crystal & space group & case & method & remark & result \\
\hline
(0 1 0) monoclinic CoCu$_{2}$Al$_{4}$ surface & No. 8 & 4.1 Å thick film & PBEsol+SOC & - & γ$_{surf}$ 1.71 J/m^2 \\
(1 0 0) orthorhombic VNiSi surface & No. 62 & 11.8 Å thick film & PBEsol & - & average distance from each atom to its closest neighbor 2.314 angstrom; separation of the film's two opposite outermost atomic planes 11.55 angstrom; minimum nearest-neighbour distance 2.211 angstrom \\
ZrZn3 & Pm-3m & - & HSEsol & - & mean density of states in a window of roughly ±0.4 eV centred on E$_{F}$ 0.518 states/eV per atom \\
rhombohedral MgI$_{2}$ & No. 166 & 2D form, 2 ML & LDA & - & valence band maximum below the vacuum level 6.87 eV \\
LiCrBr$_{4}$ & - & 2D form & HISS & - & computed maximum gap around the Fermi energy 2.936 eV; computed ε(lowest unoccupied) − ε(highest occupied) 2.936 eV; max. atomic spin moment m$_{s}$ 3.058 Bohr magnetons \\
tetragonal Y$_{2}$IrNi$_{3}$As$_{4}$ & No. 115 & substitutional Si impurity at the As site (site 1 of 3), 1/16 substitution & HSE06 & - & mean density of states in a window of roughly ±0.4 eV centred on E$_{F}$ 0.322 states/eV per atom \\
Cu3Au-type MnPt$_{3}$ & - & substitutional As impurity at the Mn site, 1/8 substitution & r2SCAN & - & substitution energy 2.09 eV \\
(1 0 0) orthorhombic LaBi$_{2}$Sb$_{2}$ surface & No. 63 & 9.0 Å thick film & r2SCAN & doubtful: it includes the strain energy of another functional's geometry & γ$_{surf}$ 0.49 J/m^2 \\
tetragonal HfPd$_{5}$Al & No. 123 & substitutional Ti impurity at the Hf site, 25% Ti doping & MS-PBEl & - & mean density of states in a window of roughly ±0.4 eV centred on E$_{F}$ 0.246 states/eV per atom \\
monoclinic LaAg$_{4}$Zn$_{8}$ & No. 12 & - & PBEsol & - & a 10.50 angstrom; b lattice parameter 8.999 angstrom; unit-cell parameter c 5.407 angstrom \\
monoclinic Hf$_{3}$ZrSe$_{12}$ & No. 8 & - & r2SCAN+rVV10 & - & ΔE$_{f}$ -1.19 eV/atom \\
Ruddlesden-Popper Ba$_{2}$ZrO$_{4}$ & No. 139 & substitutional Lu impurity at the Ba site, 1/10 substitution & HSE06 & doubtful: it includes the strain energy of another functional's geometry & substitution energy 1.36 eV \\
(1 1 0) tetragonal Hg$_{2}$SSe surface & No. 122 & 10.6 Å thick film & r2SCAN+rVV10 & - & valence band maximum below the vacuum level 5.60 eV \\
trigonal In$_{3}$Ga$_{3}$N$_{4}$As$_{2}$ & No. 156 & substitutional Sn impurity at the Ga site (site 2 of 3), 1/9 substitution & PBEsol & - & substitution energy 0.62 eV \\
Rh2NiSn & Fm-3m & - & PBEsol & doubtful: the average over energy may be far from the value at the Fermi level itself, and can even change the other way & spin polarisation near the Fermi level -44.19 % \\
HfPdSi & Pnma & neutral Hf vacancy, 24-atom cell, from the pure elements & SCAN & doubtful: it includes the strain energy of another functional's geometry & defect formation energy 4.05 eV \\